Task: estimate the HSE06 result for C$_{4}$TaTi$_{2}$W (space group #12).
Answer: calculated bandgap 0.00 eV